Computed values

rubidium mercury fluoride (Rb2HgF5) (No. 15)
functional: r²SCAN shifted to the HSE06 gap
refractive index for 589 nm light polarised parallel to the c-axis: 1.43
refractive index n for 589 nm light polarised nearly normal to the b–c plane: 1.74
589 nm refractive index along an indicatrix axis inclined at 4° to b: 1.84

Mn1 O8 P2 Rb1 (No. 2)
functional: r²SCAN+U shifted to the HSE06 gap
refractive index at 28° from [001] at a wavelength of 589 nm: 1.16
n (λ = 589 nm, E at 14° to a): 2.02
589 nm refractive index along an indicatrix axis inclined at 39° to b: 2.09

Ba3SrPtBi2 (Immm)
functional: r²SCAN+rVV10 shifted to the HSE06 gap
RI at 589 nm (along a): 4.11
index of refraction along b at a wavelength of 589 nm: 3.95
refractive index for 589 nm light polarised parallel to the c-axis: 2.87

Br12 Cd1 Ge5 (No. 12)
functional: r²SCAN+rVV10 shifted to the HSE06 gap
refractive index n for 589 nm light polarised normal to (001): 2.44
index of refraction along b at a wavelength of 589 nm: 2.55
RI at 589 nm (along a): 2.55